Computed values

- YbNi₂H₆ in No. 191: DFT-r2SCAN D(EF) with spin-orbit interaction 0.58 per eV per atom
- Ni₂Cu₂AuZn₂ in No. 12: DFT-r2SCAN D(EF) with spin-orbit interaction 0.47 per eV per atom
- Pt₅PbSi in No. 123: DFT-r2SCAN D(EF) with spin-orbit interaction 0.17 per eV per atom
- HfTiTe3 in P21/m: r2SCAN+rVV10 D(EF) with spin-orbit interaction 0.43 per eV per atom